{"formula": "bare α-quartz SiO2(0001), closed by siloxane bridges", "case": "reaction HfCl4 → HfCl3* + Cl* (dissociative adsorption), periodic surface cell, 1.44 nm²", "xc": "transition-state theory on ωB97M-V//r2SCAN+rVV10", "remark": "r2SCAN+rVV10 missed its lab check on barriers; a lower path may exist; may be largely strain; the saddle may be that of another motion", "log10 of the rate constant in s⁻¹ from the adsorbed state at 300 °C": -23.0, "log10 of the rate constant in s⁻¹ from the adsorbed state at 400 °C": -17.8}
{"formula": "otherwise H-covered Si(110)", "case": "reaction SiH2Cl2(g) → SiHCl2* + H* (dissociative adsorption; SiHCl2 goes to the Ge atom and H to the Si atom) at two bonded surface atoms (bare Si and bare Ge), 1.25 nm² cell", "xc": "transition-state theory on r2SCAN+rVV10", "remark": "this method missed its lab check on barriers", "log10 of the rate constant in s⁻¹ from the adsorbed state at 800 °C": 10.1, "log10 of the rate constant in s⁻¹ from the adsorbed state at 1000 °C": 10.3}
{"formula": "unpassivated, adsorbate-free Si(001) surface, 2×1", "case": "reaction PH3(g) → PH2* + H* (dissociative adsorption) at facing atoms of two dimer rows (bare Si and bare Si), periodic surface cell, 2.36 nm²", "xc": "transition-state theory on rev-vdW-DF2//r2SCAN+rVV10", "remark": "r2SCAN+rVV10 missed its lab check on barriers; a state with two lone dangling bonds may have a lower, spin-polarized form", "log10 of the rate constant in s⁻¹ from the adsorbed state at 400 °C": 10.8, "log10 of the rate constant in s⁻¹ from the adsorbed state at 600 °C": 11.2, "log10 of the rate constant in s⁻¹ from the adsorbed state at 800 °C": 11.5, "log10 of the rate constant in s⁻¹ from the adsorbed state at 1000 °C": 11.7}